formula	space group	case	method	remark	average electron effective mass [m₀]
SnGe3O4	Pm	-	rev-vdW-DF2	-	0.59
Ge3Si3N8	C2	-1% uniaxial strain along [100]	GLLB-SC	-	0.34
rhombohedral MgPbN2	R-3m, no. 166	-	DFT (PBEsol)	doubtful: the gap is so narrow that the bands may be inverted	0.08
monoclinic ordered W0.5Mo0.5O3	P2_1, no. 4	-	DFT (PBEsol)	doubtful	0.47
rhombohedral LaBiAl2O6	R3, no. 146	-	DFT (PBEsol)	-	0.38
monoclinic ordered Zr0.5Ti0.5O2	Cm, no. 8	uniaxial strain ∥ [010]: -0.8%	GLLB-SC	doubtful	5.70
monoclinic ordered W0.25Mo0.75O3	Pm, no. 6	uniaxial strain ∥ [100]: -1.5%	vdW-DF-cx	-	0.76
orthorhombic RbLuSeTe	Pmm2, no. 25	cell parameters taken from CsLuSeTe	DFT (PBE)	-	0.39